Computed values

At the r²SCAN+rVV10 level, monoclinic SnGeSe₃ (P2₁/c) shows an in-plane electron effective mass of 0.57 mₑ, an electron DOS effective mass of 0.58 mₑ, a conduction-band effective DOS at 300 K of 1.1e+19 per cm³, an energy of the next conduction band above the lowest one of 0.27 eV, a mh* of 0.88 mₑ and a hole mass mh along the layers of 0.69 mₑ.